Calculated properties

pristine molybdenum (110) substrate, surface Mo atom (bonded to 10 Mo, and to I of the adsorbate; level with the adsorbate-free surface's top heavy atom; one of 3 alike) beside reacted HI (split into I (on Mo) and H (on Mo)), surface coverage 0.89 nm⁻² by r²SCAN on r²SCAN+rVV10 geometries (remark: other products may be lower) => ground-state partial charge on Mo from Bader analysis 0.05 e, Bader charge on Mo in the core-hole state, including the charge of the hole -0.38 e